compound	space group	method	EFG Vzz (Nb) [×10²¹ V/m²]	asymmetry parameter of the electric field gradient at Nb	absolute value of the nuclear quadrupole coupling constant of niobium [MHz]	frequency of the uppermost Nb NQR line [MHz]	EFG Vzz (Zn) [×10²¹ V/m²]	asymmetry parameter of the electric field gradient at Zn
Ti5NbZn2	I4/mmm	r²SCAN	6.65	0.00	51.5	8.58	-3.70	0.00